## O substituting for C close to the interface of SiO2 with the polar 4H-SiC surfaces, 4H-SiC(000-1) C face against SiO2, interface 2, 6.2 Å into the 4H-SiC, 4 Si nearest neighbours
DFT (r2SCAN) results
remark: one site in one model; the same calculation in HSE06 missed its lab check
transition level above valence band of 4H-SiC (+2/+1): 1.68 eV
transition level above valence band of 4H-SiC (+1/0): 2.05 eV